According to harmonic transition-state theory on RPBE//rev-vdW-DF2, the reaction AlH(CH3)Cl* → Al(CH3)Cl* + H* on Al-terminated Al3Ta(110) has a log10 of the forward rate constant in s⁻¹ at 200 °C of 7.3, a log10 of the forward rate constant in s⁻¹ at 300 °C of 8.5, a log10 of the forward rate constant in s⁻¹ at 400 °C of 9.4 and a log10 of the reactive sticking coefficient at 300 °C of 0.0. At the r²SCAN + Boltzmann transport with a constant mean free path level, tetragonal BaCu8As4 (I4/m) (structure optimized with r2SCAN) (remark: this method missed its lab check; so anisotropic that a polycrystal's value can lie far from the mean) shows a weak-field ordinary Hall coefficient at 295 K with the magnetic field along the a axis of 4.74 ×10⁻¹⁰ m³/C, an ordinary weak-field Hall coefficient at 295 K with the field along the c axis (negative for electron-like carriers) of 2.12 ×10⁻¹⁰ m³/C and an ordinary Hall coefficient R_0 in the weak-field limit at 295 K, averaged over directions (negative for electron-like carriers) of 3.86 ×10⁻¹⁰ m³/C. According to LAK on r²SCAN geometries, an In atom (bonded to 6 O at 2.10 to 2.27 Å) in amorphous In-Ga-Zn oxide (In:Ga:Zn = 3:2:1) (defect-free, quenched sample 1) (remark: such values missed their lab check, which had only other elements; a learned potential made the glass) has a ¹¹⁵In nuclear quadrupole coupling constant (C_Q) of 139 MHz. At the r²SCAN+rVV10 level, a freestanding (211)-oriented antipolar Pbca HfO2 thin film with a thickness of 2 cation layers (indices based on a 10.0 × 5.2 × 5.0 Å unit cell, bare surfaces) (remark: not checked against measurements) shows a d_1,2 (cation layers numbered from the surface, mean of both surfaces) of 2.947 Å.